DFT results

Task: estimate the GFN1-xTB (tight binding) result for zinc-blende InP (F-43m) (ε = +3% along [001], all other strain components zero).
Answer: strain energy per atom 6.578 meV atom⁻¹ and uniaxial stress (tension positive) 2.597 GPa

Q: What does DFT-r2SCAN give for cubic KTaO3 (ε = -4.5% along [001], all other strain components zero)?
A: The strain energy per atom is 44.68 meV atom⁻¹ and the uniaxial stress (tension positive) is -26.54 GPa.

Task: estimate the PET-OMat-S (machine-learned potential) result for c-BN (+3.6% uniaxial deformation along [001]).
Answer: strain energy per atom 16.00 meV atom⁻¹ and uniaxial stress (tension positive) 24.70 GPa

Q: What does DFT-PBEsol give for rock-salt SrSe (Fm-3m) (-1.2% biaxial strain in the (001) plane)?
A: The strain energy per atom is 3.889 meV atom⁻¹ and the half-trace of the in-plane stress tensor (compression negative) is -1.541 GPa.

Q: What does GFN1-xTB (tight binding) give for zinc-blende BP (F-43m) (+1.2% uniaxial strain along [111])?
A: The strain energy per atom is 1.901 meV atom⁻¹ and the uniaxial stress (tension positive) is 4.207 GPa.